First-principles data

Within rev-vdW-DF2//r2SCAN+rVV10, the reaction O-H* + O-Ga(OH)2* → (O)2Ga(OH)* + H2O (condensation; following O-H* + GaMe3 → O-GaMe2* + CH4 and then O-GaMe2* + H2O → O-GaMe(OH)* + CH4 and then O-GaMe(OH)* + H2O → O-Ga(OH)2* + CH4; the grafted Ga is bonded to one O and one OH of the surface) on SiO₂ (amorphous, OH coverage 4.1 nm⁻²) (computational cell spanning 1.45 nm^2) (remark: not checked against measurements; one patch of a glass that a learned potential made) is found to have an activation barrier of 0.41 eV, a reverse barrier (from the adsorbed products) of 0.71 eV and an overall barrier (largest rise from any state to a later one, desorption included) of 1.01 eV. Within RPBE//r2SCAN+rVV10, the etch step F2(g) → F (on a further Si) + F (on the site's neighbour Si and the site's own Si), with the surface's Si-Si (the named bond) parted (the first reaction of F2 near the Si-Si back bond of (*Si)2(*SiF)SiF; biaxially strained by -2%) on Si(100)-(2×1), with one F on each dimer atom (1.14 nm² cell) (remark: r2SCAN+rVV10 missed its lab check on barriers; another bond may react more easily) is found to have an activation barrier (from the adsorbed state) of -0.02 eV, a transition-state energy (relative to the separated reactants) of 0.21 eV, a reverse barrier of 4.95 eV and an overall barrier (largest rise from any state to a later one) of 0.23 eV. Within RPBE//r2SCAN+rVV10, the reaction O-H* + GaCl3 → O-GaCl2* + HCl (first ligand exchange) on hydroxylated HfO₂(1̄11) of the monoclinic phase, with 2.3 terminal and 2.3 bridging OH groups per nm² (computational cell spanning 1.31 nm^2) (remark: r2SCAN+rVV10 missed its lab check on barriers; a higher saddle may lie on the way) is found to have an activation barrier (from the adsorbed state) of 1.21 eV, a transition-state energy (relative to the separated reactants) of 0.12 eV, a reverse barrier (from an intermediate) of 0.61 eV and an overall barrier (largest rise from any state to a later one, desorption included) of 1.21 eV. The reaction PH3(g) + Cl* → PH2* + HCl(g) (exchange with a surface group; the two bonds swap partners) at a surface Ge atom on chlorine-terminated Ge(110) surface (1.36 nm² simulation cell) was studied in RPBE//r2SCAN+rVV10 (remark: not checked against measurements; includes the strain of a crowded layer), where its activation barrier (from the adsorbed state) equals 2.84 eV, its transition-state energy (relative to the separated reactants) equals 2.87 eV, its reverse barrier (from the adsorbed products) equals 2.65 eV and its overall barrier (largest rise from any state to a later one, desorption included) equals 2.87 eV.